Computed values

GGA-PBE gives Cu₂CsI₃ (Cmcm, orthorhombic) (+2.25% biaxial strain parallel to (010)) a directionally averaged hole effective mass (harmonic mean) of 1.459 mₑ.

GGA-PBEsol gives ordered Ge₀.₈Si₀.₂ (Imma, orthorhombic) (-1.5% biaxial strain parallel to (001)) a cell parameter a of 3.919 Å, a b of 3.921 Å, a cell length c of 28.31 Å, a calculated density of 4.865 g/cm^3, a mean nearest-neighbour (NN) spacing of 2.411 Å and a min. Si–1NN distance of 2.365 Å.

MACE-MPA-0 (machine-learned potential) predicts that LaCuOSe (P4/nmm) (+2% biaxial strain in the (110) plane, other dimensions held) has an E(ε) − E(0) of 7.247 meV/atom and an average in-plane stress (tensile positive) of 3.034 GPa.

r²SCAN gives Co₃BiCr₂O₈ (R-3m, rhombohedral) a largest local magnetic moment (spin contribution) of 2.660 Bohr magnetons.

GGA-PBEsol gives Zn₃Mg₄O₇ (C2/m, monoclinic) (48% unlike-species pairs, C2/m ordering) a configurational energy (Cm ordering taken as zero) of 0.128 meV/atom.

GGA-PBEsol predicts that MgEu₂O₃ (Immm, orthorhombic) (-2.4% (010) biaxial strain, out-of-plane dimension fixed) has a D(E) averaged from about 0.2 eV below to about 0.2 eV above E_F of 0.562 states/eV per atom, a near-E_F spin polarization of 87.80 %, a largest local magnetic moment (spin contribution) of 6.585 Bohr magnetons, an E(ε) − E(0) of 16.99 meV/atom and an average in-plane stress (tensile positive) of -8.554 GPa.

PBE+D3(BJ) predicts that tetragonal BiOCl (P4/nmm) (-2% uniaxial strain along [001]) (remark: without LO-TO splitting) has a highest phonon wavenumber at q = 0 (without LO–TO splitting) of 462 cm^-1.

GGA-PBEsol predicts that chalcopyrite AgGaS2 (I-42d) (at 1 GPa) (remark: doubtful) has an average ε_∞ of 7.575 and an isotropically averaged refractive index n(λ → ∞) of 2.752. When AgGaS2 (chalcopyrite, I-42d) at ambient pressure is measured, the electronic permittivity is 5.7 and the refractive index is 2.4.

GGA-PBE predicts that antiperovskite Sc3InN (Pm-3m) (-1% biaxial strain in the (001) plane) has a computed band gap of 0.00 eV.

LDA predicts that ordered Hg₀.₅Zn₀.₅Se₀.₅Te₀.₅ (R3m, rhombohedral) (-2% biaxial strain parallel to (10-10)) has a lowest optical phonon frequency at Γ (imaginary shown as negative) of 18.31 cm^-1.

GGA-PBEsol predicts that ordered ZnSe₀.₅Te₀.₅ (P3m1, trigonal) has a lowest optical phonon frequency at Γ (imaginary shown as negative) of 37.28 cm^-1.

PBE+D3(BJ) predicts that ordered Ga₁.₅Al₀.₅NAs (P3m1, trigonal) has a D(E) averaged from about 0.2 eV below to about 0.2 eV above E_F of 0.129 states/eV per atom.

r²SCAN predicts that cesium hexachlorobismuthate(III) (Fm-3m, cubic) has a ΔH_f of -1.82 eV atom⁻¹.

GGA-PBEsol gives CuAu-ordered GaP₀.₅As₀.₅ a V/N of 21.3 Å³/atom.

GGA-PBEsol predicts that LiCaCrF6 (P-31c) has a cell parameter a of 5.084 Å, a cell length c of 9.762 Å, a calculated density of 3.237 g/cm^3, a mean nearest-neighbour (NN) spacing of 1.959 Å, a min. Li–1NN distance of 2.017 Å and a longest Li–X distance (X = first-shell neighbor) of 2.017 Å. As measured, it has a = 5.095, c = 9.72 Å (LiCaAlF6 type).

rVV10 gives RuHf₃N₄ (R-3m, rhombohedral) a D(E) averaged from about 0.2 eV below to about 0.2 eV above E_F of 0.236 states/eV per atom.